Calculated properties

BCl₃ on the fluorinated β-Ga₂O₃(010) surface carrying 2.9 terminal and 8.7 bridging F atoms per nm², undissociated, 0.73 molecules/nm²
functional: r²SCAN+rVV10
remark: the surface is metastable, as it has a lower form
shortest bond from adsorbate Cl to surface Ga: 2.39 Å
shortest bond from adsorbate B to surface F: 1.42 Å
largest change in B-Cl bond length on adsorption: 0.198 Å